First-principles data

Formula; Space group; System; Method; Isomer shift against Ir metal (Ir) [mm/s]
Ba₈Ir₂Au; C2/m; 193Ir Mössbauer spectroscopy; DFT (r2SCAN); 3.10